Calculated properties

Crystal  Symmetry  Case  Theory  Remark  Result
Ag2 Ge1 Hg1 S4(1 0 0)  Pna2₁  -  RPBE  relaxed again to a volume 8% larger than its try's  energy of hydrogen adsorption with the revised Perdew–Burke–Ernzerhof (RPBE) functional 0.85 eV
Pr₂AuP₃ (praseodymium gold phosphide)  Pnma  (1 1 1)-oriented surface  RPBE  -  energy of hydrogen adsorption with the revised Perdew–Burke–Ernzerhof (RPBE) functional -0.218 eV; DFT-RPBE CO adsorption energy -0.41 eV; relative adsorption energy Ead(H) − Ead(CO) at the RPBE level 0.19 eV
Pd₇B₃ (palladium boride)  P6₃mc  (101̄0)-oriented surface  RPBE  -  energy of hydrogen adsorption with the revised Perdew–Burke–Ernzerhof (RPBE) functional -0.09 eV
Zr2FeSi2  C2/m  (20-1) surface  RPBE  -  energy of hydrogen adsorption with the revised Perdew–Burke–Ernzerhof (RPBE) functional -0.42 eV; DFT-RPBE OH adsorption energy -1.48 eV; relative adsorption energy Ead(H) − Ead(OH) at the RPBE level 1.06 eV